Calculated properties

As₄Ga₂Sr₃ in C2/m, No. 12, Zn atom occupying a Ga lattice site (Zn_Ga), 1 in every 6 substituted by PBEsol → density of states within about 0.4 eV of the Fermi energy 0.210 states/eV per atom
Co₈Ta₃W in P3m1, No. 156, neutral Co vacancy defect (Vac_Co) (site 3 of 4), calculated in a cell of 36 atoms by r2SCAN → density of states within about 0.4 eV of the Fermi energy 1.145 states/eV per atom, spin polarisation in the vicinity of the Fermi level -19.45 %, maximum local spin moment 1.688 μ_B